{"formula": "B1 ScN", "case": "biaxially strained by -3% in the (001) plane", "xc": "DFT-LDA", "total energy per atom referenced to zero strain [meV atom⁻¹]": 33.94, "direction-averaged in-plane stress σip (positive for tension) [GPa]": -18.05}
{"formula": "Mg4 O8 Sn1 Zr1", "sg": "P2/m, #10", "case": "biaxially strained by +3% in the (001) plane", "xc": "rigid-ion Morse (force field)", "total energy per atom referenced to zero strain [meV atom⁻¹]": 12.16, "direction-averaged in-plane stress σip (positive for tension) [GPa]": 4.741}